Calculated properties

gaseous AlH2(NHtBu), name: (tert-butylamido)dihydridoaluminium / ωB97X-D3(BJ) / Hirshfeld charge on Al 0.48 e / stockholder (Hirshfeld) charge on each H atom attached solely to the central Al -0.17 e / Hirshfeld charge on the tert-butylamido ligand -0.15 e
Ru in P6<sub>3</sub>/mmc, Co substituting for Ru at the I2 intrinsic stacking fault on (0001) / r2SCAN (remark: not checked against measurements) / segregation energy at the site closest to the fault plane (negative = bound) -0.120 eV
sigma-5 (210)[001] symmetric tilt grain boundary in fcc Cu with Ti impurity, substituting for Cu 2.6 Å from the boundary plane, one solute atom per 0.86 nm² / r2SCAN (remark: this method missed its lab check) / energy of the segregated solute minus that of the solute on a substitutional site in bulk Cu -0.15 eV
a-SiO<sub>2</sub> (4.1 OH/nm²), band of the umbrella of CH3 bonded to N (2 modes per cell) at the reacting site after the step O-H* + O-Hf(NEtMe)3* → (O)2Hf(NEtMe)2* + HNEtMe (earlier: Hf(NEtMe)4 binds at O-H and loses NEtMe as HNEtMe), 1.5 nm² cell / r2SCAN+rVV10 (remark: such values missed their lab check in r2SCAN+rVV10; one small patch, and a learned potential made the glass; the product may have lower forms) / lowest harmonic frequency in the band 1438 cm^-1 / position of the band's highest-lying mode in the harmonic approximation 1448 cm^-1 / band position in the harmonic approximation with the electric vector perpendicular to the surface 1448 cm^-1 / harmonic frequency for in-plane polarization 1438 cm^-1
amorphous In-Ga-O with In:Ga = 3:1, O atom (bonded to 2 In and 1 Ga; 2.42 Å from the defect) at interstitial H (charge -1; as a hydroxyl; nearest metals Ga at 2.5 Å, In at 2.6 Å, In at 2.9 Å, Ga at 3.0 Å and In at 3.1 Å) / r2SCAN (remark: not checked against measurements; a learned potential made the glass; metals trap two of the electrons, and in HSE06 such forms are almost never as stable as charge +1; without the cell's charged background, about 0.2 eV higher per unit of positive charge; with the core hole its sign may differ) / ΔE<sub>B</sub>(O 1s, initial state) with respect to the pristine-film O average -0.19 eV / defect-induced initial-state shift in the O 1s binding energy of the same atom -0.40 eV
iodine loss from adsorbed TiI<sub>2</sub> (TiI<sub>2</sub>* → TiI* + I*) on the Si/Ti-terminated C54-TiSi<sub>2</sub>(131) slab with bulk axes a < b < c / r2SCAN+rVV10//rev-vdW-DF2 (remark: the same calculation in rev-vdW-DF2 missed its lab check) / barrier height from the adsorbed reactant to the transition state 0.82 eV
V–Sr pair (neutral atoms, isolated), lowest electronic state found, classical scattering by the repulsive part of the potential, by centre-of-mass energy / scalar-relativistic LDA (remark: not checked against measurements) / σ<sub>MT</sub>(E = 100 eV) 3.96 Å² / σ<sub>MT</sub>(E = 300 eV) 2.44 Å² / σ<sub>MT</sub>(E = 1000 eV) 1.29 Å² / σ<sub>MT</sub>(E = 3000 eV) 0.636 Å²
chlorinated α-Al2O3(0001), with 5.1 terminal Cl and 5.1 bridging OH per nm², band of the bend of OH bonded to three Al (the higher in wavenumber of 2 such; 7 modes per cell), 1.4 nm² cell / rev-vdW-DF2 (remark: not checked against measurements) / IR intensity per cell with the field normal to the surface 120 km/mol